Calculated properties

Crystal  Space group  Case  Method  Remark  Result  lab value
V5Ba5O14  P-3m1  Cr substituting for vanadium (Cr_V) (site 2 of 3), 1-in-5 replacement  DFT-PBEsol  doubtful  substitutional energy 1.04 eV  -
CrMo5C6  Imm2  P substituting for C (P_C) (next to 1 Cr and 5 Mo), 1-in-12 replacement  r2SCAN-L  -  average DOS within approximately ±0.4 eV of the Fermi level 0.276 states/eV per atom  -
GaAl7P8  P3m1  neutral Al-on-P antisite (site 3 of 8), 48-atom cell  DD-PBE0  doubtful: the moment doesn't fit the electron count, so bands are partly filled on this k-mesh  calculated widest DOS gap near the Fermi level EF 0.603 eV; calculated energy separation between the highest filled and lowest empty states 0.000 eV; net spin magnetic moment per cell 1 Bohr magnetons; maximum local spin moment 0.124 Bohr magnetons  -
GaRbCs2F6  Fm-3m  neutral Cs-on-Rb antisite (Cs_Rb), 40-atom cell, μi = μi(pure element)  DFT-HSE06  doubtful: it includes the strain energy of another functional's geometry  ΔEf 0.49 eV  -
bismuth manganite  Pnma  -  DFT-r2SCAN  -  magnetic moment per atom 0.80 Bohr magnetons per atom  BiMnO3 (phase not stated): saturation moment per atom = 0.72 μB (bulk, low temperature, per perovskite unit cell)
Rh2BaF12  P-1  neutral F vacancy (V_F) (site 1 of 6), 30-atom cell, μi = μi(pure element)  r2SCAN+D3(BJ)  -  ΔEf 2.44 eV  -
AlAsS4  I-4  -  DFT-PBEsol  doubtful  hole effective mass mh* harmonically averaged over directions 1.185 m_e  -
Sn4NiIr  P4/mmm  (101) surface plane, 3.6 Å thick film  DFT-r2SCAN  -  nearest-neighbor distance averaged over all atoms 2.671 angstrom; film thickness measured between the outermost atomic centers 1.633 angstrom; closest atom–atom distance 2.649 angstrom  -
LaSrPSe  R3m  neutral P vacancy (V_P), 28-atom cell, μi = μi(pure element)  DFT (LDA)  doubtful: it includes the strain energy of another functional's geometry  ΔEf 3.23 eV  -
RaAs2O6  P-31m  -  DFT-r2SCAN  -  enthalpy of formation -1.88 eV per atom  -
SnGe2SiO8  Cmmm  neutral Ge vacancy (V_Ge), 24-atom cell, μi = μi(pure element)  SevenNet-l3i5 (machine-learned potential)  -  ΔEf 10.27 eV  -
Pt7CaBa2B2  C2/m  neutral Ca-on-Pt antisite (Ca_Pt) (13-fold site), 36-atom simulation cell  DFT-HSE06  -  average DOS within approximately ±0.4 eV of the Fermi level 0.233 states/eV per atom  -
Zn2AgY3  P4/mmm  (110) surface plane, 10.0 Å thick film  DFT-HSE06  -  average DOS within approximately ±0.2 eV of the Fermi level 0.704 states/eV per atom  -
SnSrF6  P312  -  DFT-r2SCAN  -  a-axis length 5.453 angstrom; c 5.317 angstrom  -
Co3Fe5  R-3m  Ru substituting for Fe (Ru_Fe) (next to 5 Co and 3 Fe), 1-in-20 replacement  PET-OMat-S (machine-learned potential)  -  substitutional energy 0.86 eV  -
1T-HfS2  P-3m1  Ba substituting for Hf, 1 in 9  r2SCAN+rVV10  -  net spin magnetic moment per cell 2 Bohr magnetons; maximum local spin moment 0.279 Bohr magnetons  -
TaZn2Ga4  I4/mmm  Pb substituting for Ga, 1 in 16  WC  -  average DOS within approximately ±0.4 eV of the Fermi level 0.380 states/eV per atom  -
Zr2AgIn  I4/mmm  Pb substituting for In, 1 in 8  DFT-r2SCAN  -  average DOS within approximately ±0.4 eV of the Fermi level 0.904 states/eV per atom  -
Zr3Hf2S7Se3  -  Ti substituting for Hf (Ti_Hf) (next to 2 S and 4 Se) in a sheet, 1-in-4 replacement  TASK  -  VBM depth below vacuum 6.36 eV  -
Ti3Fe2Pd  -  (110) film, about 8 Å thick (on the ordered crystal's own axes), with Mn for the outermost Fe  AM05  -  average DOS within approximately ±0.2 eV of the Fermi level 0.970 states/eV per atom  -
Sn5Cu6Au  P-6m2  neutral Cu vacancy (V_Cu) (site 2 of 3), 36-atom cell, μi = μi(pure element)  DFT-PBEsol  -  ΔEf 0.49 eV  -
Nb2TiCN2  I4/mmm  (110) surface plane, 8.7 Å thick film  HISS  -  calculated band gap Eg 0.00 eV  -
orthorhombic barium titanate  -  Ir substituting for Ti (Ir_Ti), doped with 12.5% iridium  DFT-HSE06  doubtful  calculated widest DOS gap near the Fermi level EF 1.117 eV  undoped BaTiO3 (tetragonal, P4mm): band gap = 3.3 eV
Rh2Si  Pnma  (100) surface plane, 5.4 Å thick film  DFT-r2SCAN  -  average DOS within approximately ±0.2 eV of the Fermi level 0.681 states/eV per atom  -